Calculated properties

Q: What does HSE06 give for F occupying the oxygen site in a-InGaZnO$_4$ cooled from the melt at 270 K/ps (O site originally coordinated by three Zn at 1.89, 1.95 and 2.10 Å and one In at 2.17 Å) (remark: a learned potential made the glass; not checked against measurements; one site in one model)?
A: The reaction energy of filling the O vacancy (negative if favourable) (from ½F2, charge 0 when empty and +1 when filled, Fermi level at the conduction band minimum) is -3.79 eV and the reaction energy of filling the O vacancy (negative if favourable) (from ½F2, charge +2 when empty and +1 when filled, Fermi level at the conduction band minimum) is -4.41 eV.